Task: estimate the HISS result for the point defect Sb_As in CdSnPAs (I2₁2₁2₁, #24) (on 1 of 8 sublattice sites).
Answer: calculated largest gap near EF 1.094 eV and calculated E_LUMO − E_HOMO 1.094 eV